Simulation summary

* Zn5HgS6 in P3m1: PET-OMat-S (machine-learned potential) elastic constant C44 28.52 GPa, Poisson's ratio (Hill average) 0.295, longitudinal speed of sound in a polycrystal 4.752 km/s, transverse speed of sound in a polycrystal 2.561 km/s, elastic Debye temperature 307.4 K
* HgInGaTe₄ (mercury indium gallium telluride) in I4̄, No. 82: PET-OMAD-S (machine-learned potential) elastic constant C44 20.97 GPa, Poisson's ratio (Hill average) 0.275, longitudinal speed of sound in a polycrystal 2.609 km/s, transverse speed of sound in a polycrystal 1.453 km/s, elastic Debye temperature 149.8 K